Calculated properties

According to r²SCAN+D3(BJ), BrF₃ (#36) ((001)-plane biaxial strain: -0.5%) has a reciprocal of the direction-averaged inverse hole effective mass of 2.078 mₑ.